Simulation summary

Task: estimate the HSE06 ΔSCF on r2SCAN geometries result for a Zn atom (neighbours O at 1.88, 2.02 and 2.22 Å; H at 1.60 Å; nearest metal Zn at 2.92 Å; 1.6 Å from the defect) at interstitial H (charge -1; as H on metal; nearest metals Zn at 1.6 Å, Zn at 2.6 Å, Ga at 2.7 Å, Zn at 3.1 Å and In at 3.1 Å) in amorphous InGaZnO4 of low density (5.24 g/cm³) (remark: not checked against measurements; a learned potential made the glass; usually not the lowest form at this charge; without the cell's charged background, about 0.2 eV higher per unit of positive charge).
Answer: core-electron binding energy shift ΔCEBE of Zn 2p from the Zn mean in the defect-free film -0.40 eV